DFT results

clean θ-TaN(0001) slab terminated in Ta, ordered monolayer of the carboxylic acid C11H5F17O2 (R-COOH → RCOO* + ½ H2, R = 1H,1H,2H,2H-perfluorodecyl), packing density 3.84 molecules/nm², 2 per supercell by rev-vdW-DF2 (remark: this kind of calculation missed its lab check; such tilts were far too large; a carboxylate has bent over, and binds through its carbon too) => mean tilt angle θ of the tails relative to the surface normal 18 deg
bare (100) surface of TiC, ordered monolayer of the amine C8H19N (R-NH2 → RNH2*, R = octyl), packing density 4.29 molecules/nm², 2 per supercell by rev-vdW-DF2 (remark: this kind of calculation missed its lab check; such tilts were far too large) => mean tilt angle θ of the tails relative to the surface normal 42.5 deg